DFT results

- Hf₂Sb (I4/mmm): rMS-RPBEl density of states within about 0.2 eV of the Fermi level 0.810 states/eV per atom, mean Fermi velocity 3.343 10⁵ m/s
- Ge₂Mo₃SiV₃ (P6̄2m): PBEsol density of states within about 0.2 eV of the Fermi level 0.540 states/eV per atom, shear modulus (Hill average) 90.23 GPa, Young's modulus (Hill average) 237.8 GPa, elastic constant C11 354.4 GPa, elastic constant C12 182.1 GPa, elastic constant C13 151.4 GPa
- AlMo₅ (Cmmm), on the lattice of Ta5Al: rev-vdW-DF2 density of states within about 0.2 eV of the Fermi level 1.037 states/eV per atom
- PbSi4C (Imm2), -3.6% uniaxial strain along [010], other dimensions held: mBEEF density of states within about 0.2 eV of the Fermi level 0.236 states/eV per atom, uniaxial stress, positive in tension -7.108 GPa
- RhTiZn (P4mm): r²SCAN density of states within about 0.2 eV of the Fermi level 0.491 states/eV per atom, Drude plasma energy (mean over directions) 2.630 eV, Drude plasma energy (in the basal plane) 3.153 eV, Drude plasma energy (along c) 0.931 eV, resistivity times mean free path, ρλ (mean over directions) 23.98 10⁻¹⁶ Ω m², resistivity times mean free path, ρλ (in the basal plane) 16.48 10⁻¹⁶ Ω m²
- AsBi₃Pb₂Zn₂ (C2): r²SCAN density of states within about 0.2 eV of the Fermi level 0.133 states/eV per atom
- NTa₃ (P6̄m2): HSE06 density of states within about 0.2 eV of the Fermi level 0.640 states/eV per atom, mean Fermi velocity 4.370 10⁵ m/s
- CuMg₂Zr₃ (P4/mmm): MS-PBEl density of states within about 0.2 eV of the Fermi level 1.093 states/eV per atom
- ζ′-Au₅Sn, +1.5% uniaxial strain along [0001], other dimensions held: HISS density of states within about 0.2 eV of the Fermi level 0.196 states/eV per atom
- PRu₂SiY (I4mm), on the lattice of YFe2SiP: r²SCAN density of states within about 0.2 eV of the Fermi level 0.367 states/eV per atom
- MoTa₂Zr (P4/mmm): LDA density of states within about 0.2 eV of the Fermi level 1.163 states/eV per atom, mean Fermi velocity 4.246 10⁵ m/s
- MgRh₅ (Cmmm): HSE06 density of states within about 0.2 eV of the Fermi level 0.863 states/eV per atom
- Ag₂AuMnS₄ (I4̄2m): LDA+SOC density of states within about 0.2 eV of the Fermi level 0.483 states/eV per atom, largest spin moment on one atom 2.256 μB, largest orbital moment on one atom, in size 0.055 μB
- CaGePd₃ (P4mm): vdW-DF3-opt1 density of states within about 0.2 eV of the Fermi level 0.250 states/eV per atom
- FeSi2 (Fm-3m): r²SCAN density of states within about 0.2 eV of the Fermi level 0.842 states/eV per atom, mean Fermi velocity 4.283 10⁵ m/s
- SiTa (P2₁3): rev-vdW-DF2 density of states within about 0.2 eV of the Fermi level 0.328 states/eV per atom
- InTa₇ (Fm3̄m), on the lattice of Zr7In: r²SCAN (remark: doubtful: the average over energy may be far from the value at the Fermi level itself, and can even change the other way) density of states within about 0.2 eV of the Fermi level 1.259 states/eV per atom
- Dy₂InOSc (P4/mmm): HSEsol (remark: doubtful) density of states within about 0.2 eV of the Fermi level 0.433 states/eV per atom
- NiAs-type NbS, +3% biaxial strain in the (10-10) plane, other dimensions held: vdW-DF3-opt1 density of states within about 0.2 eV of the Fermi level 0.738 states/eV per atom, mean Fermi velocity 4.813 10⁵ m/s, energy relative to the unstrained cell 35.48 meV/atom, mean in-plane stress, positive in tension 11.68 GPa
- MoZr₄ (I4/m), on the lattice of Ti4Mo: r²SCAN density of states within about 0.2 eV of the Fermi level 1.004 states/eV per atom, Drude plasma energy (mean over directions) 6.079 eV, Drude plasma energy (in the basal plane) 5.729 eV, Drude plasma energy (along c) 6.725 eV, resistivity times mean free path, ρλ (mean over directions) 6.751 10⁻¹⁶ Ω m², resistivity times mean free path, ρλ (in the basal plane) 7.940 10⁻¹⁶ Ω m²
- C₃Nb₃TaTi₂ (P3m1): r2SCAN+rVV10+SOC density of states within about 0.2 eV of the Fermi level 0.719 states/eV per atom
- AlCoNiRh (Pmmm): PBEsol density of states within about 0.2 eV of the Fermi level 1.316 states/eV per atom, mean Fermi velocity 2.203 10⁵ m/s, spin polarisation near the Fermi level -41.80 %, shear modulus (Hill average) 71.02 GPa, Young's modulus (Hill average) 190.6 GPa, largest spin moment on one atom 1.432 μB
- Al₂MoPt₃ (P4/mmm), on the lattice of MoRh3Al2: HSE06 density of states within about 0.2 eV of the Fermi level 0.460 states/eV per atom
- Au₈TaW (Cmmm): r2SCAN+rVV10 density of states within about 0.2 eV of the Fermi level 0.407 states/eV per atom